Calculated properties

Within HSEsol, an aluminum dopant on a boron site in YFeCo₃B [P6/mmm] (1 in 6) is found to have a density of states within about 0.4 eV of the Fermi level of 0.309 states/eV per atom, a spin polarisation near the Fermi level of -21.95 %, a net spin moment of the cell of 38.32 μB and a largest spin moment on one atom of 3.079 μB.